crystal & space group & system & theory & remark & result \\
\hline
cubic CaVO3 & Pm-3m & - & DFT-PBEsol & - & ΔH$_{f}$ -2.77 eV atom⁻¹ \\
PbTiO$_{3}$ & No. 167 & - & DFT-PBEsol & - & calculated VBM–CBM gap 1.46 eV \\
CeSn & No. 221 & - & DFT-r2SCAN & - & ΔH$_{f}$ -0.63 eV atom⁻¹ \\
GaAl2B2Sb5 & R3m & - & PET-MAD-S 1.6 (machine-learned potential) & - & lowest zone-centre optic mode frequency (negative when imaginary) 39.88 cm-1 \\
Cd3Mg3SSe5 & P3m1 & - & DFT-PBEsol & without LO-TO splitting & top zone-centre optical mode 318 cm-1 \\
Ca2PtRhSi2 & P21/m & +0.75% biaxial strain in the (001) plane & PET-OMat-S (machine-learned potential) & - & average volume per atom 20.3 Å^3/atom \\
NbRhCu$_{4}$ & No. 216 & - & DFT-r2SCAN & - & lattice constant a 6.727 Å; crystal density 9.821 g cm⁻³; average nearest-neighbor distance 2.510 Å \\
TiTa$_{2}$NbS$_{8}$ & No. 10 & [100], [001] shear strain component = +5.4% & r2SCAN-L & - & calculated VBM–CBM gap 0.00 eV \\
NaClF & No. 139 & ε$_{biax}$ = -1.6% in the (110) plane & DFT-r2SCAN & - & electron effective mass 1.07 m_0 \\
NaInAs & No. 12 & - & DFT-r2SCAN & - & ΔH$_{f}$ -0.50 eV atom⁻¹ \\
FeGa$_{4}$Al & No. 140 & +1% strain applied along the [110] axis & PBEsol+DMFT & - & largest long-lived d-shell local moment in the paramagnetic state 0.490 μ_B; highest instantaneous on-site magnetic moment of the d electrons 1.726 μ_B; quasiparticle mass renormalization 1.406 \\
CrN & No. 139 & [100] axis strained by -3%, remaining dimensions unchanged & DFT-PBEsol & - & average nearest-neighbor distance 2.009 Å; d$_{min}$(Cr–first shell) 2.009 Å; maximum first-shell bond length around chromium 2.029 Å \\